compound	symmetry	system	functional	remark	result
Hg1 Mn1 Te2(11-20)	#166	film thickness 7.6 Å	DFT-PBEsol	-	density of states within about 0.2 eV of the Fermi level 0.544 states/eV per atom; spin polarisation near the Fermi level -23.71 %; largest spin moment on one atom 3.469 μB
Bi1 Sc3 Te2	-	(001) surface slab, ~12 Å thick, indexed on the ordered crystal's axes	mBEEF	-	density of states within about 0.2 eV of the Fermi level 0.751 states/eV per atom
C1 N1 Nb2 Ta2(11-20)	#156	film thickness 6.2 Å	r2SCAN+rVV10	-	density of states within about 0.2 eV of the Fermi level 0.664 states/eV per atom
Al2 Fe3 Si1(10-10)	#194	film thickness 8.3 Å	DFT-HSE06	-	density of states within about 0.2 eV of the Fermi level 0.373 states/eV per atom; spin polarisation near the Fermi level -18.18 %; largest spin moment on one atom 2.768 μB
NiAu	P4/nmm	(001) surface, 13.9 Å film	DFT-PBEsol	-	density of states within about 0.2 eV of the Fermi level 1.100 states/eV per atom; spin polarisation near the Fermi level -61.87 %; largest spin moment on one atom 0.507 μB; orbital moment of the most magnetic element 0.054 μB
Bi3 Ca2 In2	-	(001) surface slab, ~10 Å slab cut parallel to the {0001} planes of the hexagonal parent structure	DFT-HSE06	-	density of states within about 0.2 eV of the Fermi level 0.383 states/eV per atom
Mo1 V3 W3(001)	#2	film thickness 12.1 Å	r2SCAN+SOC	-	density of states within about 0.2 eV of the Fermi level 0.768 states/eV per atom
Mg6Ga2N	Fm-3m	(111) surface, 19.8 Å film	DFT-r2SCAN	-	density of states within about 0.2 eV of the Fermi level 0.385 states/eV per atom
Ni3In4	C2/m	-	DFT-HSE06	-	density of states within about 0.2 eV of the Fermi level 0.386 states/eV per atom
Ti5WCo4	P4/mmm	-	vdW-DF	-	density of states within about 0.2 eV of the Fermi level 1.061 states/eV per atom
Ti5GeSb2	I4/mcm	(101) surface, 4.6 Å film	DFT-HSE06	-	density of states within about 0.2 eV of the Fermi level 0.563 states/eV per atom
ordered PtSe1.5Te0.5	#11	isolated sheet, 2-layer-thick film	DFT-r2SCAN	-	density of states within about 0.2 eV of the Fermi level 0.213 states/eV per atom
Mo11 V1(001)	#71	film thickness 13.2 Å	DFT-PBEsol	-	density of states within about 0.2 eV of the Fermi level 0.714 states/eV per atom
Au1 In3 Ni2 Y3(10-10)	#189	film thickness 13.0 Å	DFT-HSE06	doubtful	density of states within about 0.2 eV of the Fermi level 0.490 states/eV per atom
Ag2 Sr1 Zn2(100)	#129	film thickness 8.9 Å	DFT-PBEsol	doubtful	density of states within about 0.2 eV of the Fermi level 0.465 states/eV per atom
Ag4 Zr1	-	(001) surface slab, film thickness ~14 Å, {110}-oriented with respect to the parent cubic axes, Au in place of the outermost Ag	DFT-HSE06	-	density of states within about 0.2 eV of the Fermi level 0.388 states/eV per atom
Pd1 V1(100)	#129	film thickness 9.2 Å	DFT-r2SCAN	doubtful: the cells may be in different spin or electronic states, so their differences needn't come from the stated change	density of states within about 0.2 eV of the Fermi level 0.764 states/eV per atom
Ba2IrO6	Fm-3m	(110) surface, 11.4 Å film	DFT-HSE06	-	density of states within about 0.2 eV of the Fermi level 0.503 states/eV per atom
Au4Ag3	Immm	(001) surface, 10.0 Å film	DFT-HSE06	-	density of states within about 0.2 eV of the Fermi level 0.257 states/eV per atom
Co2 Hf1 Sc1(110)	#123	film thickness 8.8 Å	DFT (LDA)	-	density of states within about 0.2 eV of the Fermi level 0.761 states/eV per atom; largest spin moment on one atom 0.002 μB
Ag2 Al1 Y1(110)	#225	film thickness 4.8 Å	DFT-PBEsol	-	density of states within about 0.2 eV of the Fermi level 0.514 states/eV per atom
Hf1 Rh3 Zr2	-	(001) surface slab, ~15 Å thick, indexed on the ordered crystal's axes	rev-vdW-DF2	-	density of states within about 0.2 eV of the Fermi level 0.555 states/eV per atom
In1 Mg1 Pt1	-	(110) surface slab, approximately 11 Å thick	DFT-PBEsol	-	density of states within about 0.2 eV of the Fermi level 0.485 states/eV per atom
Mo4 Nb1 S1 Se9	#8	isolated sheet, 2-layer-thick film	rVV10	-	density of states within about 0.2 eV of the Fermi level 0.414 states/eV per atom
CeZn2Al2	I4/mmm	(100) surface, 4.2 Å film	DFT-r2SCAN	-	density of states within about 0.2 eV of the Fermi level 0.600 states/eV per atom; spin polarisation near the Fermi level -15.73 %; largest spin moment on one atom 1.076 μB
Ti2VSi2Ge	Cmmm	(100) surface, 10.6 Å film	DFT-r2SCAN	-	density of states within about 0.2 eV of the Fermi level 0.589 states/eV per atom
Ni1 Te1	#160	-	DFT-r2SCAN	-	density of states within about 0.2 eV of the Fermi level 0.539 states/eV per atom
Co1 Ni2 Sn4(001)	#12	film thickness 15.0 Å	DFT-r2SCAN	-	density of states within about 0.2 eV of the Fermi level 0.510 states/eV per atom
Au3 Cu2 Ge1	#123	-	DFT-HSE06	-	density of states within about 0.2 eV of the Fermi level 0.270 states/eV per atom
Nb5W2	I4/mmm	(100) surface, 6.4 Å film	r2SCAN+SOC	-	density of states within about 0.2 eV of the Fermi level 1.090 states/eV per atom
Au(0001)	#166	film thickness 14.3 Å	DFT-r2SCAN	-	density of states within about 0.2 eV of the Fermi level 0.286 states/eV per atom
Mg4PdAu2	R-3m	-	DFT (LDA)	-	density of states within about 0.2 eV of the Fermi level 0.323 states/eV per atom